DFT results

(1 0 1) NbFe₄Pt₅ surface [P4/mmm, No. 123], t_film = 10.8 Å; HSE06; net magnetization 1.52 μB/atom
FePd₂O₆ [P3̄1m, No. 162]; r²SCAN+rVV10; largest on-site spin moment 3.462 μ_B
Ca₃Bi₃As₂PSe₃ [Cm, No. 8]; mTASK; CBM effective mass 1.31 m_e
Li₂MgCoF₆ [R3, No. 146]; MS0; calculated largest eigenvalue gap in the neighborhood of the Fermi level 2.988 eV; calculated HOMO-LUMO gap 2.988 eV
LaInAl [P6̄m2, No. 187]; HSE06 (remark: doubtful: it includes the strain energy of another functional's geometry); formation energy from the elements -0.60 eV per atom
(1 0 0) ZrIrP surface [Pnma, No. 62], t_film = 9.7 Å; PBEsol; work function 4.59 eV
(1 0 0) RuNiSi surface [Pnma, No. 62], t_film = 8.2 Å; r2SCAN; average DOS within approximately ±0.2 eV of the Fermi level 0.994 states/eV per atom
InAl₃As₃Sb [P3m1, No. 156]; HSE06; calculated largest eigenvalue gap in the neighborhood of the Fermi level 1.073 eV; calculated HOMO-LUMO gap 1.073 eV
BaLa₂Zn₃ [P4/mmm, No. 123]; BEEF-vdW; average DOS within approximately ±0.4 eV of the Fermi level 0.951 states/eV per atom
Ba2Au5Ga, (100) film, about 10 Å thick (on the ordered crystal's own axes), with Ag for the outermost Au; PBEsol; calculated band-gap energy 0.00 eV
A15 V₃Ni; TPSS; average DOS within approximately ±0.4 eV of the Fermi level 1.356 states/eV per atom
Ti₂W₅ [R3̄m, No. 166], Ta dopant on a W site (next to 6 Ti and 8 W), 20% Ta substitution; MS-B86bl; average DOS within approximately ±0.4 eV of the Fermi level 0.975 states/eV per atom